DFT results

tetragonal Cu5Ni2Pt in I4/mmm, (100) face, 5.4 Å slab by DFT-LDA (remark: doubtful: it includes the strain energy of another functional's geometry) => surface energy γ 2.60 J m-2
TaNb2C3 in P4/nmm, (100) surface, 9.4 Å film by HSE (remark: doubtful: it includes the strain energy of another functional's geometry) => surface energy γ 3.34 J m-2